{"formula": "gas-phase reaction Ru(acnac)2 → Ru(acnac) + acnac", "case": "acnac: 4-methylamino-3-penten-2-onato", "xc": "PBE0-D3(BJ)", "Ru-N bond length to the leaving ligand in the reactant [Å]": 2.065, "Ru-O bond length to the leaving ligand in the reactant [Å]": 2.003, "sum of Wiberg-Mayer bond orders to the leaving ligand": 0.95, "q_Bader(LG), reactant (LG = leaving group) [e]": -0.59, "electronic dissociation energy to unrelaxed fragments [kJ mol⁻¹]": 536}